Calculated properties

Ga2NiPdZr8 (P422) was studied in AM05, where its density of states within about 0.4 eV of the Fermi level equals 1.225 states/eV per atom.
NbMo (C2/m) was studied in PET-OMAD-S (machine-learned potential), where its lowest optical phonon at the zone centre (negative if imaginary) equals 167.5 cm⁻¹.